Computed values

ZrRhPtPd [Pmmm] was studied in PBEsol, where its electrical resistivity at 300 K equals 18.1 micro-ohm cm.
SrNbNO2 [P4mm] was studied in PBEsol, where its volume equals 13.6 Å³ per atom.
orthorhombic TaZrWSi6 [Fmm2] was studied in PET-MAD-S 1.6 (machine-learned potential), where its volume equals 14.6 Å³ per atom.
Within r2SCAN, trigonal Ta6CN2 [P-31m] is found to have an electrical resistivity at 300 K of 27.6 micro-ohm cm.
Within PBEsol, K3NaAg2Te3 [Amm2] is found to have a volume of 28.7 Å³ per atom.
tetragonal Ta2GeSi3 [P4/nmm] was studied in HSE06, where its electronic DOS in a window of about ±0.4 eV centered on the Fermi energy equals 0.231 states/eV per atom.
Within PBEsol, hexagonal Ba2NiAgAs2 [P-6m2] (remark: without LO-TO splitting) is found to have an ω_max(Γ) of 221 cm⁻¹.
tetragonal Cd4S2SeTe [I-42m] was studied in rSCAN, where its calculated bandgap equals 1.06 eV.